HSE06 hybrid DFT predicts that KHBr2 in I4/mcm has a bulk modulus of 12 GPa. r2SCAN meta-GGA gives Be_Pt in pyrite platinum dinitride (1 in 8) a substitutional energy of 0.46 eV. r2SCAN meta-GGA predicts that Cs2AuBr7 in I4/mmm, no. 139 (remark: doubtful) has a mh* (harmonic average over directions) of 0.703 m0. AM05 gives Sr_Y in LaYOs4 in F-43m, no. 216 (1 in 4) (remark: doubtful: it includes the strain energy of another functional's geometry) a substitutional energy of 1.96 eV. r2SCAN meta-GGA gives neutral V_C in a sheet of NiCuC4N4 (20-atom cell) a total spin moment ms of the cell of 4 μB and a largest local magnetic moment (spin contribution) of 1.128 μB. DFT (PBEsol) gives aluminium diboride(11-20) in P6/mmm, no. 191 (6.0 Å film) an E_vac − EF of 4.92 eV. PBEsol+U predicts that NpOSe in P4/nmm, no. 129 has a largest local magnetic moment (spin contribution) of 2.897 μB. HSE12s+SOC gives Sc3RhAu2 in P4/mmm, no. 123 (remark: doubtful) a DOS within ~0.2 eV of EF of 0.449 states/eV per atom. PET-OMAD-S (machine-learned potential) gives a neutral Ru-on-Sc antisite in ScZrRu2 in Fm-3m (32-atom cell, from the pure elements) a formation enthalpy of 2.60 eV. r2SCAN-L predicts that TiSbSe4 in C2/m, no. 12 has a DOS within ~0.2 eV of EF of 0.384 states/eV per atom. optB88-vdW gives Sc6Sn2Si in P31m, no. 157 a DOS within ~0.4 eV of EF of 1.327 states/eV per atom. DFT (PBEsol) gives Rh7Pt in Immm, no. 71 a DOS within ~0.4 eV of EF of 1.430 states/eV per atom. DFT-LDA predicts that InGa5P4As2 in Cm, no. 8 has a calculated widest gap in the density of states around EF of 0.754 eV and a calculated energy gap between occupied and unoccupied states of 0.754 eV. PET-OMat-S (machine-learned potential) predicts that HgMg2ZnTe4 in Pmm2 has a cell volume per atom of 33.8 Å³ per atom. HSE06+D3(BJ) gives TeAsCl in P3m1, no. 156 (remark: doubtful: it includes the strain energy of another functional's geometry) a formation energy of -0.32 eV/atom. r2SCAN meta-GGA gives barium magnesium tetrafluoride(010) in Cmcm, no. 63 (14.4 Å film) an E_surf of 0.34 J/m2. DFT-LDA predicts that Bi_As in Sr2As in I4/mmm, no. 139 (1 in 10) (remark: doubtful: it includes the strain energy of another functional's geometry) has a substitutional energy of 0.47 eV. v2-sregTM predicts that SrPd2Al(100) in Pmmn, no. 59 (8.6 Å film) has a DOS within ~0.2 eV of EF of 0.428 states/eV per atom. SOGGA gives Mg2Rh2Al in P4/mbm, no. 127 a DOS within ~0.4 eV of EF of 0.283 states/eV per atom. DFT (PBEsol) gives a neutral Hf-on-Al antisite in HfFe2Al in P4/mmm (32-atom cell, from the pure elements) a formation enthalpy of 0.10 eV. GW (G0W0 from r2SCAN) gives Sb_Si in CaAl2SiO6 in Cc, no. 9 (1 in 4) (remark: doubtful) a calculated widest gap in the density of states around EF of 2.661 eV. r2SCAN meta-GGA gives a neutral Ni-on-Al antisite (next to 6 Ni) in Hf2PdNi3Al2 in P3m1 (32-atom cell) an avg. 1NN radial relaxation around the defect (+ outward, − inward) of -0.001 angstrom and a maximum host-atom displacement Δr_max of 0.100 angstrom. PET-OMat-S (machine-learned potential) gives Si substituting for Ga (site 3 of 3) in YCu6Ga6 in C2/m (1 in 12) a substitutional energy of 0.20 eV. r2SCAN meta-GGA predicts that CdZnTe2 in C2 has a length of lattice vector a of 6.323 angstrom, a length of lattice vector b of 19.07 angstrom and a c-axis lattice parameter of 6.326 angstrom.